Simulation summary

r²SCAN+D3(BJ) gives Ca2HFCl2 (space group #115) a bulk modulus of 56 GPa.
PET-OMat-S+D3(BJ) (machine-learned potential) gives Rb2TiBrCl5 (space group I4mm) a bulk modulus of 15 GPa.
MACE-MPA-0 (machine-learned potential) gives AlZnIr2 (space group #123) a bulk modulus of 233 GPa.
PBEsol gives ZrRb2Cl4Br2 (space group #87) a bulk modulus of 10 GPa.
GFN1-xTB (tight binding) predicts that Ga4AlNP4 (space group #8) has a bulk modulus of 71 GPa.
SevenNet-0 (machine-learned potential) gives Al6Fe5Mn (space group #65) a bulk modulus of 162 GPa.
PBEsol gives CoAg3Cu2 (space group P3m1) a bulk modulus of 145 GPa.
PBEsol predicts that Fe2ScSiC (space group #63) has a bulk modulus of 203 GPa.
PBEsol gives NiPdPt2Fe6 (space group #99) a bulk modulus of 213 GPa.
PBEsol predicts that ReRbKBr6 (space group #216) (remark: not the ground state) has a bulk modulus of 14 GPa.
LDA predicts that half-Heusler TiNiGe (space group F-43m) has a bulk modulus of 172 GPa.
PBEsol gives tungsten phosphide (space group #187) a bulk modulus of 259 GPa.
PET-OMat-S (machine-learned potential) predicts that Ti4AuN3 (space group P63/mmc) has a bulk modulus of 205 GPa.
PBEsol gives NiPt6Co2 (space group #69) a bulk modulus of 265 GPa.
r2SCAN predicts that Co3IrAl3Ga (space group Pmmm) has a bulk modulus of 201 GPa.
r2SCAN gives Fe2NiGa (space group P4/mmm) a bulk modulus of 162 GPa.